Relaxed structures from a DFT study of these cases:
- an O vacancy with added N near the interface of amorphous HfO2 on amorphous Al2O3
- an O vacancy near the interface of amorphous HfO2 on amorphous Al2O3

They can include metastable forms and reference structures, such as a clean host or a free molecule. Learned potentials proposed many of the starting structures, and made any amorphous part.

A periodic cell (Al52Hf40NO157, charge +2, net moment 1 μB), relaxed in r2SCAN:
250
Lattice="11 0 0 0 11 0 0 0 23.3476" pbc="T T T"
Al 3.319 7.15 0.023
O 0.763 4.507 0.144
Hf 0.068 6.543 0.227
Hf 1.201 9.481 0.325
Hf 4.701 2.303 0.435
O 2.435 0.154 0.532
O 9.682 3.087 0.52
O 3.765 5.443 0.541
O 7.119 7.261 0.639
Hf 8.181 1.849 0.825
Hf 4.53 9.987 0.951
O 10.068 8.214 1.15
Hf 8.092 8.937 1.094
O 1.746 7.591 1.194
O 4.433 7.807 1.333
O 8.587 10.98 1.488
O 7.513 4.981 1.579
O 0.982 1.916 1.661
Hf 5.404 5.809 1.804
O 6.318 9.808 1.8
O 4.429 1.145 2.001
O 5.091 3.751 1.954
O 10.237 5.66 2.037
Hf 0.082 3.747 2.118
O 0.911 9.823 2.356
Hf 2.326 0.666 2.712
O 7.098 1.771 2.678
O 3.473 9.914 2.654
O 1.702 4.381 2.957
Hf 2.957 7.976 3.06
Hf 10.745 8.221 3.113
O 8.444 9.023 3.17
Hf 8.463 5.263 3.32
Hf 7.362 10.86 3.349
O 3.993 6.275 3.373
O 9.546 3.465 3.509
O 6.624 6.459 3.48
Hf 5.256 2.589 3.64
O 1.268 7.076 3.707
O 3.459 1.734 4.106
O 9.439 6.959 4.172
O 7.074 3.978 4.332
O 1.193 0.815 4.382
O 8.919 0.521 4.507
Hf 2.57 5.145 4.514
O 4.466 4.181 4.567
Hf 7.478 7.949 4.726
O 6.353 9.748 4.762
O 10.794 9.084 4.941
Hf 8.368 2.487 4.992
O 3.212 8.468 4.978
O 6.403 1.572 5.192
Hf 10.725 0.037 5.427
O 1.851 3.472 5.457
Hf 5.736 5.548 5.455
O 7.771 6.047 5.695
O 5.745 7.544 5.839
Hf 2.552 1.554 5.984
Hf 4.623 9.229 6.046
O 10.059 5.08 6.087
O 1.341 6.023 6.058
Hf 10.49 7.159 6.083
O 4.099 0.189 6.151
O 10.302 2.039 6.151
O 8.578 8.601 6.242
O 3.863 5.645 6.586
O 4.176 2.698 6.786
O 1.377 10.955 6.776
O 8.15 3.135 6.873
Hf 0.666 4.085 6.92
Hf 5.594 1.232 7.159
O 0.886 8.165 7.302
O 6.269 4.934 7.351
Hf 8.379 5.09 7.402
O 9.868 10.631 7.405
O 7.671 0.825 7.599
Hf 7.885 9.836 7.599
Hf 2.499 6.917 7.659
O 5.845 10.091 7.732
O 1.605 2.366 7.801
O 9.555 6.893 7.864
O 3.696 8.611 7.863
Hf 9.417 1.763 8.022
Hf 4.563 4.177 8.108
O 10.111 3.806 8.319
O 1.794 5.064 8.31
Hf 0.628 9.908 8.31
O 5.845 2.592 8.71
O 3.939 0.829 8.851
O 4.14 5.925 9.319
O 0.042 0.744 9.387
O 8.334 9.299 9.412
O 8.328 5.445 9.499
Hf 4.309 9.84 9.464
Hf 2.111 1.588 9.594
O 3.369 3.374 9.673
O 2.125 10.275 9.71
O 1.891 7.122 9.782
Hf 9.34 7.375 9.867
O 10.902 8.692 9.866
O 9.03 2.196 9.994
O 5.848 8.422 10.079
Hf 9.68 4.131 10.258
Hf 2.305 5.183 10.277
Hf 5.131 2.073 10.529
O 5.731 0.018 10.563
O 0.838 3.769 10.567
Hf 4.841 6.899 10.927
O 5.518 4.003 10.954
O 10.416 6.048 11.003
O 3.6 8.656 11.078
Hf 7.174 9.679 11.131
Hf 1.51 8.721 11.214
Hf 10.159 0.662 11.284
O 3.359 1.464 11.291
O 8.387 7.933 11.553
O 8.203 0.315 11.81
O 0.897 1.566 11.832
O 3.257 5.992 11.957
O 6.396 6.208 12.057
O 10.968 10.021 12.069
O 9.815 3.201 12.214
Al 0.819 3.31 12.29
N 8.742 4.085 12.299
Al 6.525 4.314 12.29
O 6.448 2.33 12.662
Al 10.717 6.305 12.749
O 1.118 7.44 12.786
Al 2.594 1.262 12.856
Al 7.518 7.265 13.01
O 6.732 9.035 13.005
O 0.661 4.865 13.118
O 2.087 10.503 13.243
Al 8.069 1.385 13.335
O 2.206 3.002 13.386
O 9.871 0.87 13.549
O 9.074 6.274 13.563
Al 2.764 6.639 13.601
O 4.186 0.729 13.656
Al 0.335 10.68 13.85
O 6.731 4.595 14.019
O 3.54 8.229 13.979
Al 5.576 1.651 14.119
Al 8.493 4.521 14.261
Al 3.555 10.061 14.267
O 6.932 0.501 14.421
O 4.432 5.89 14.425
O 8.586 2.74 14.471
Al 6.787 9.74 14.648
Al 1.518 4.157 14.722
O 6.772 7.301 14.778
O 0.868 1.225 14.896
Al 10.23 2.115 14.968
Al 4.897 7.566 15.017
O 2.003 5.883 15.074
Al 5.417 4.661 15.185
O 10.783 9.675 15.195
O 10.765 3.888 15.304
O 5.152 9.516 15.304
O 5.203 2.849 15.402
O 8.188 9.235 15.612
O 3.056 10.832 15.793
O 8.457 5.252 15.922
O 2.349 3.221 16.015
Al 8.19 7.378 15.955
Al 2.182 1.361 16.076
O 9.979 7.135 16.211
O 9.673 1.194 16.357
Al 9.303 10.416 16.397
Al 10.265 5.259 16.508
Al 0.079 8.496 16.495
O 4.286 7.329 16.676
Al 2.345 6.312 16.82
O 5.867 4.933 16.921
Al 4.336 10.333 17.012
O 1.641 7.963 17.146
Al 5.517 2.405 17.166
O 5.332 0.73 17.351
O 7.259 2.873 17.374
Al 7.629 4.679 17.4
O 0.776 5.539 17.354
O 7.347 7.215 17.526
Al 8.518 1.668 17.587
O 10.357 9.701 17.643
O 8.011 10.991 17.632
O 2.529 1.573 17.766
Al 2.564 3.412 17.798
Al 5.59 7.632 17.831
O 3.217 5.192 17.916
O 9.65 4.414 17.997
O 5.505 9.348 18.028
O 2.962 10.095 18.213
O 4.431 3.179 18.428
Al 4.917 4.991 18.493
Al 2.123 8.682 18.698
Al 6.838 10.285 18.707
O 1.203 3.553 18.961
Al 0.205 5.045 19.039
O 7.645 5.155 19.114
O 9.136 2.082 19.153
O 5.327 6.6 19.202
Al 10.703 10.396 19.247
Al 2.701 0.523 19.269
Al 8.001 7.021 19.307
O 0.867 0.657 19.544
O 9.716 6.957 19.535
O 7.612 8.897 19.536
Al 8.857 3.872 19.626
O 0.699 9.02 19.695
O 3.077 7.932 19.943
O 1.125 6.283 19.965
O 6.708 0.462 20.11
Al 1.015 2.317 20.209
O 2.768 2 20.315
O 5.38 4.449 20.29
Al 3.995 3.22 20.405
O 9.46 10.804 20.402
Al 0.016 7.588 20.465
Al 8.278 1.302 20.554
O 10.313 4.254 20.565
O 3.799 10.655 20.551
Al 2.7 6.324 20.781
O 7.882 3.079 20.913
Al 5.73 6.109 21.009
O 7.271 7.001 21.046
O 2.998 4.546 21.123
Al 7.247 8.745 21.247
Al 3.99 8.901 21.151
Al 5.295 0.331 21.272
O 5.089 2.265 21.442
O 5.663 9.392 21.598
Al 6.407 3.51 21.67
O 4.327 6.979 21.732
O 0.479 2.409 21.913
Al 9.557 10.645 22.147
O 0.106 8.111 22.182
O 8.488 1.024 22.332
Al 10.387 3.868 22.353
O 1.949 6.35 22.434
O 6.378 5.117 22.454
O 8.414 9.318 22.452
O 9.457 5.55 22.727
O 3.118 8.961 22.789
Al 2.518 4.562 22.9
O 0.096 10.961 22.9
O 5.191 0.416 23.047
O 2.828 2.798 23.229
Al 1.354 1.54 23.269
O 6.641 2.738 23.325
Al 7.794 5.755 23.317

A periodic cell (Al52Hf40NO157, charge +3), relaxed in r2SCAN:
250
Lattice="11 0 0 0 11 0 0 0 23.3476" pbc="T T T"
Al 3.316 7.165 0.038
O 0.757 4.515 0.148
Hf 0.067 6.556 0.238
Hf 1.204 9.498 0.328
Hf 4.699 2.296 0.444
O 2.436 0.169 0.545
O 9.675 3.098 0.517
O 3.769 5.458 0.55
O 7.104 7.245 0.653
Hf 8.181 1.851 0.807
Hf 4.524 9.996 0.982
O 10.06 8.233 1.14
Hf 8.073 8.931 1.065
O 1.738 7.614 1.21
O 4.423 7.833 1.349
O 8.591 10.984 1.474
O 7.51 4.981 1.599
O 0.974 1.929 1.665
Hf 5.41 5.828 1.811
O 6.327 9.811 1.796
O 4.439 1.142 2.016
O 5.093 3.757 1.96
O 10.217 5.663 2.035
Hf 0.067 3.757 2.118
O 0.9 9.872 2.356
Hf 2.34 0.707 2.722
O 7.111 1.783 2.682
O 3.466 9.935 2.701
O 1.696 4.402 2.943
Hf 2.94 8.006 3.099
Hf 10.717 8.302 3.103
O 8.475 9.037 3.153
Hf 8.476 5.29 3.333
Hf 7.405 10.874 3.322
O 3.982 6.304 3.365
O 9.554 3.491 3.533
O 6.622 6.482 3.49
Hf 5.293 2.618 3.651
O 1.23 7.147 3.728
O 3.474 1.806 4.107
O 9.464 7 4.182
O 7.082 3.996 4.343
O 1.235 0.863 4.409
O 8.943 0.545 4.512
Hf 2.601 5.141 4.479
O 4.497 4.221 4.564
Hf 7.503 7.977 4.725
O 6.352 9.767 4.703
Hf 8.38 2.51 5.019
O 3.236 8.443 5.048
O 10.813 9.138 4.963
O 6.446 1.615 5.255
Hf 10.752 0.093 5.436
O 1.879 3.518 5.483
Hf 5.77 5.581 5.462
O 7.808 6.063 5.663
O 5.777 7.582 5.863
Hf 2.613 1.616 6.002
O 1.432 6.069 6.032
Hf 10.597 7.217 6.047
Hf 4.681 9.309 6.015
O 4.182 0.275 6.116
O 10.125 5.136 6.083
O 10.293 2.054 6.174
O 8.569 8.676 6.232
O 3.9 5.655 6.609
O 1.429 0.033 6.797
O 4.274 2.789 6.822
O 8.18 3.19 6.899
Hf 0.721 4.204 6.947
Hf 5.648 1.316 7.229
O 0.976 8.203 7.315
O 6.342 5.006 7.368
Hf 8.438 5.152 7.383
O 9.915 10.664 7.412
Hf 2.645 6.982 7.576
Hf 7.929 9.903 7.605
O 7.722 0.904 7.731
O 5.888 10.188 7.691
O 1.619 2.487 7.794
O 9.615 6.977 7.821
O 3.731 8.718 7.879
Hf 9.487 1.817 8.051
Hf 4.685 4.211 8.177
O 10.156 3.839 8.316
Hf 0.693 9.95 8.301
O 1.549 5.412 8.43
O 3.886 0.917 8.68
O 5.878 2.695 8.943
O 4.132 5.96 9.264
O 0.063 0.805 9.365
O 8.406 9.313 9.399
Hf 4.312 10.073 9.418
O 8.425 5.51 9.476
Hf 2.172 1.707 9.56
O 3.296 3.529 9.597
O 2.134 10.397 9.725
Hf 9.426 7.426 9.815
O 0.031 8.71 9.896
O 5.794 8.537 9.954
O 9.154 2.282 10.134
O 2.315 7.326 10.121
Hf 9.769 4.215 10.243
Hf 2.337 5.222 10.259
O 5.807 0.08 10.48
O 0.916 3.756 10.56
Hf 4.49 7.311 10.778
Hf 5.346 2.172 10.866
O 10.558 6.087 10.945
Hf 7.178 9.683 11.063
O 3.667 9.109 11.249
Hf 10.206 0.67 11.253
O 3.466 1.501 11.25
Hf 1.567 8.942 11.322
O 8.307 7.837 11.445
O 5.104 3.965 11.56
O 8.29 0.238 11.763
O 0.966 1.578 11.84
O 3.361 5.931 12.108
O 5.921 6.643 12.121
O 10.953 10.04 12.119
Al 0.99 3.323 12.272
O 9.929 3.501 12.339
N 8.827 4.143 12.287
O 6.475 1.956 12.639
Al 10.731 6.297 12.7
Al 2.669 1.238 12.815
Al 5.162 5.177 12.77
O 1.067 7.495 12.819
Al 7.399 7.315 12.903
O 6.843 9.111 12.983
O 0.79 4.907 13.077
O 2.098 10.463 13.211
Al 8.057 1.282 13.318
O 2.307 2.987 13.408
O 9.009 6.108 13.373
O 9.903 0.958 13.483
Al 2.541 6.677 13.58
O 4.204 0.667 13.659
O 6.496 4.539 13.909
Al 0.338 10.71 13.868
O 3.494 8.144 13.986
Al 5.628 1.532 14.162
Al 8.221 4.458 14.153
Al 3.578 10.009 14.258
O 8.531 2.728 14.411
O 4.466 5.704 14.409
O 7.01 0.431 14.548
O 6.764 7.274 14.703
Al 6.81 9.676 14.664
Al 1.576 4.116 14.751
O 0.877 1.21 14.893
Al 10.21 2.138 14.936
Al 4.878 7.5 14.98
O 2.026 5.853 15.096
O 5.144 9.437 15.242
O 10.761 9.669 15.172
O 10.828 3.846 15.272
Al 5.42 4.484 15.316
O 5.241 2.69 15.495
O 8.182 9.16 15.653
O 8.391 5.197 15.823
O 3.084 10.802 15.788
Al 8.17 7.317 15.926
O 2.405 3.189 16.03
Al 2.193 1.331 16.074
O 9.972 7.075 16.097
O 9.658 1.185 16.312
Al 10.247 5.202 16.43
Al 9.272 10.398 16.4
Al 0.051 8.462 16.464
O 4.285 7.21 16.622
Al 2.327 6.274 16.847
O 5.864 4.882 16.974
O 1.619 7.932 17.138
Al 4.29 10.282 17.057
Al 5.542 2.296 17.278
O 0.733 5.516 17.334
O 7.261 2.841 17.418
Al 7.657 4.673 17.41
O 5.37 0.612 17.521
O 7.339 7.116 17.49
Al 8.551 1.661 17.588
O 10.342 9.665 17.621
O 8.013 10.991 17.628
O 2.541 1.528 17.766
Al 2.565 3.365 17.826
Al 5.578 7.543 17.796
O 9.574 4.396 17.924
O 3.2 5.145 17.94
O 5.469 9.25 17.963
O 2.917 10.064 18.223
O 4.429 3.127 18.46
Al 4.905 4.939 18.538
Al 6.742 10.314 18.633
Al 2.081 8.648 18.706
O 1.153 3.524 18.929
Al 0.176 5.042 19.024
O 7.629 5.136 19.138
O 9.169 2.062 19.159
O 5.305 6.565 19.197
Al 10.674 10.368 19.233
Al 2.671 0.498 19.29
Al 7.984 7.01 19.297
O 0.836 0.635 19.532
O 9.707 6.933 19.497
O 7.559 8.896 19.461
Al 8.826 3.845 19.627
O 0.664 8.995 19.693
O 3.057 7.919 19.948
O 1.111 6.267 19.96
O 6.69 0.442 20.105
Al 0.964 2.302 20.197
O 2.722 1.995 20.312
O 5.345 4.435 20.318
O 9.437 10.769 20.394
Al 8.264 1.27 20.539
Al 3.956 3.202 20.452
O 10.286 4.251 20.543
Al 10.987 7.564 20.466
O 3.779 10.649 20.549
Al 2.683 6.319 20.794
O 7.842 3.038 20.882
Al 5.729 6.111 21.015
O 7.259 7.025 21.023
O 2.966 4.542 21.139
Al 7.235 8.776 21.185
Al 3.978 8.891 21.153
Al 5.284 0.313 21.278
O 5.064 2.249 21.461
O 5.65 9.394 21.575
Al 6.391 3.499 21.666
O 4.321 6.979 21.735
O 0.464 2.417 21.911
Al 9.556 10.633 22.14
O 0.085 8.101 22.176
O 8.497 1.021 22.321
Al 10.386 3.881 22.348
O 6.402 5.114 22.438
O 1.944 6.362 22.449
O 8.389 9.317 22.431
O 9.459 5.555 22.723
O 3.113 8.971 22.795
Al 2.514 4.572 22.921
O 0.099 10.963 22.884
O 5.187 0.404 23.057
O 2.827 2.805 23.241
Al 1.349 1.552 23.27
O 6.634 2.738 23.323
Al 7.8 5.74 23.335

A periodic cell (Al52Hf40NO157, charge +3), relaxed in r2SCAN:
250
Lattice="11 0 0 0 11 0 0 0 23.3476" pbc="T T T"
Al 3.332 7.177 0.042
O 0.766 4.512 0.15
Hf 0.079 6.549 0.262
Hf 1.219 9.487 0.317
Hf 4.702 2.276 0.455
O 9.681 3.102 0.513
O 3.786 5.462 0.55
O 2.46 0.153 0.584
O 7.114 7.254 0.657
Hf 8.181 1.863 0.817
Hf 4.509 10.01 1.038
Hf 8.076 8.94 1.065
O 1.799 7.624 1.197
O 10.06 8.221 1.151
O 4.421 7.847 1.372
O 8.594 10.996 1.482
O 7.504 4.972 1.576
O 0.966 1.906 1.67
Hf 5.408 5.805 1.806
O 6.328 9.814 1.802
O 4.441 1.112 2.04
O 5.086 3.741 1.961
O 10.204 5.622 2.02
Hf 0.053 3.728 2.111
O 0.908 9.874 2.342
O 7.099 1.793 2.677
Hf 2.321 0.693 2.75
O 3.487 9.91 2.838
O 1.713 4.388 2.87
Hf 2.916 7.973 3.095
Hf 10.683 8.367 3.126
O 8.458 9.047 3.154
Hf 8.475 5.276 3.302
Hf 7.396 10.891 3.322
O 3.971 6.296 3.366
O 9.545 3.475 3.528
O 6.623 6.467 3.48
O 1.19 7.184 3.624
Hf 5.262 2.593 3.662
O 3.414 1.848 4.096
O 9.43 6.986 4.152
O 1.208 0.842 4.424
O 7.091 4.021 4.355
Hf 2.579 5.073 4.435
O 8.913 0.548 4.521
O 4.493 4.209 4.55
Hf 7.457 7.97 4.696
O 6.344 9.779 4.708
Hf 8.36 2.519 5.03
O 10.776 9.159 4.968
O 6.408 1.631 5.237
O 3.126 8.224 5.264
Hf 10.721 0.106 5.467
O 1.805 3.511 5.471
Hf 5.755 5.576 5.454
O 7.78 6.113 5.728
O 5.721 7.594 5.801
O 1.304 6.064 5.851
O 4.126 0.278 6.036
Hf 2.561 1.631 6.034
Hf 4.659 9.352 6
Hf 10.389 7.216 6.075
O 10.248 2.068 6.159
O 10.044 5.128 6.156
O 8.578 8.644 6.199
O 3.871 5.639 6.558
O 1.373 0.04 6.833
O 4.216 2.795 6.796
O 8.142 3.191 6.917
Hf 0.697 4.245 6.963
Hf 2.591 7.167 7.103
Hf 5.583 1.326 7.232
O 0.809 8.213 7.285
O 6.274 5.012 7.365
O 9.853 10.672 7.425
Hf 8.354 5.135 7.452
Hf 7.877 9.888 7.551
O 5.83 10.149 7.608
O 7.651 0.882 7.66
O 1.592 2.525 7.798
O 3.643 8.775 7.842
O 9.489 6.941 7.88
Hf 9.409 1.811 8.037
Hf 4.59 4.254 8.162
O 1.653 5.533 8.288
Hf 0.618 9.952 8.344
O 10.159 3.852 8.382
O 3.825 0.893 8.597
O 5.823 2.724 8.867
O 8.319 9.247 9.322
O 0.008 0.86 9.358
O 4.179 5.929 9.411
Hf 4.253 10.08 9.432
Hf 2.166 1.724 9.578
O 3.276 3.516 9.622
O 8.342 5.429 9.562
O 2.076 10.403 9.728
Hf 9.388 7.41 9.85
O 5.697 8.536 9.95
O 10.982 8.697 9.928
O 8.934 2.269 9.995
Hf 2.294 5.306 10.161
O 5.841 0.103 10.329
Hf 9.69 4.14 10.285
O 2.267 7.337 10.372
O 0.876 3.851 10.54
Hf 5.364 2.207 10.813
Hf 4.414 7.332 10.866
O 10.447 6.052 10.995
Hf 7.135 9.668 10.988
O 3.574 1.409 11.201
Hf 10.216 0.89 11.251
O 3.639 9.198 11.278
O 8.222 7.855 11.414
Hf 1.531 9.019 11.383
O 8.342 0.162 11.635
O 5.13 3.947 11.611
O 1.171 1.573 11.676
O 10.13 2.938 12.092
O 10.935 10.188 12.095
Al 0.959 3.34 12.248
O 3.341 5.88 12.197
O 5.87 6.683 12.197
O 6.396 1.846 12.584
N 8.758 3.007 12.624
Al 10.683 6.285 12.727
Al 2.701 1.24 12.751
Al 5.105 5.188 12.792
Al 7.367 7.389 12.913
O 0.984 7.522 12.882
O 6.839 9.18 12.978
Al 8.022 1.183 13.07
O 0.675 4.876 13.154
O 2.083 10.452 13.218
O 2.279 2.986 13.385
O 8.937 6.222 13.353
O 9.817 0.907 13.62
Al 2.473 6.71 13.583
O 4.17 0.684 13.701
O 6.535 4.516 13.913
Al 0.296 10.719 13.858
O 3.49 8.143 13.994
Al 5.619 1.536 14.146
O 8.944 3.213 14.062
Al 8.208 4.822 14.171
Al 3.561 10.012 14.266
O 7.074 0.519 14.52
O 4.52 5.701 14.475
Al 1.601 4.122 14.749
O 6.789 7.295 14.729
Al 6.818 9.756 14.656
O 0.907 1.209 14.891
Al 10.335 2.153 14.939
Al 4.886 7.5 14.985
O 2.043 5.864 15.106
O 5.16 9.467 15.232
O 10.752 9.697 15.188
Al 5.463 4.481 15.336
O 10.93 3.819 15.442
O 5.292 2.692 15.497
O 8.173 9.23 15.666
O 3.082 10.781 15.81
O 8.428 5.233 15.877
O 2.492 3.191 16.006
Al 8.185 7.412 15.964
Al 2.245 1.341 16.056
O 9.977 7.12 16.135
O 9.587 1.294 16.265
Al 9.292 10.467 16.374
Al 10.293 5.224 16.48
Al 0.065 8.505 16.482
O 4.287 7.252 16.638
Al 2.355 6.307 16.851
O 5.891 4.91 16.992
O 1.637 7.971 17.14
Al 4.311 10.285 17.061
Al 5.565 2.305 17.282
O 7.279 2.882 17.427
O 0.761 5.578 17.38
O 5.394 0.621 17.513
Al 7.674 4.723 17.452
O 7.355 7.14 17.516
O 8.046 0.034 17.647
Al 8.563 1.705 17.618
O 10.36 9.739 17.616
O 2.552 1.54 17.76
Al 2.587 3.376 17.811
Al 5.587 7.559 17.81
O 3.221 5.157 17.934
O 9.595 4.441 17.97
O 5.502 9.268 17.971
O 2.95 10.077 18.244
O 4.449 3.135 18.458
Al 4.914 4.95 18.542
Al 6.772 10.337 18.639
Al 2.097 8.669 18.716
O 1.177 3.541 18.926
Al 0.21 5.061 19.048
O 9.19 2.096 19.183
O 7.645 5.167 19.178
O 5.311 6.576 19.207
Al 10.686 10.395 19.241
Al 2.686 0.516 19.291
Al 8.005 7.041 19.322
O 0.852 0.656 19.537
O 9.721 6.965 19.535
O 7.594 8.923 19.471
Al 8.85 3.879 19.657
O 0.672 9.016 19.696
O 1.127 6.285 19.99
O 3.066 7.935 19.962
O 6.705 0.468 20.112
Al 0.981 2.322 20.2
O 2.738 2.011 20.311
O 5.358 4.44 20.321
O 9.455 10.798 20.408
Al 3.971 3.212 20.456
Al 0.011 7.587 20.489
Al 8.279 1.293 20.554
O 10.32 4.263 20.562
O 3.784 10.67 20.566
Al 2.702 6.331 20.811
O 7.862 3.062 20.907
Al 5.743 6.123 21.015
O 7.266 7.051 21.039
O 2.982 4.548 21.15
Al 7.255 8.801 21.19
Al 3.992 8.911 21.158
Al 5.296 0.319 21.289
O 5.072 2.254 21.475
O 5.668 9.412 21.555
Al 6.397 3.508 21.677
O 4.335 6.988 21.744
O 0.482 2.419 21.917
O 0.123 8.12 22.202
Al 9.575 10.655 22.152
O 8.503 1.033 22.336
Al 10.407 3.885 22.354
O 6.412 5.125 22.438
O 8.412 9.333 22.438
O 1.957 6.36 22.464
O 9.475 5.573 22.724
O 3.138 8.987 22.8
Al 2.524 4.57 22.929
O 0.127 10.977 22.888
O 5.185 0.386 23.075
Al 1.358 1.54 23.279
O 6.63 2.739 23.33
O 2.834 2.798 23.255
Al 7.81 5.758 23.324
